Simulation summary

a single Ge adatom on Al(110) by transition-state theory on PBEsol with r²SCAN+rVV10's prefactor (remark: the same calculation in r2SCAN+rVV10 missed its lab check on barriers; the prefactor is assumed, and may be tenfold off) => exchange frequency per pathway with a surface atom at 25 °C 0.023 s⁻¹, exchange frequency per pathway with a surface atom at 100 °C 15 s⁻¹, exchange frequency per pathway with a surface atom at 250 °C 24000 s⁻¹, exchange frequency per pathway with a surface atom at 400 °C 1.4e+06 s⁻¹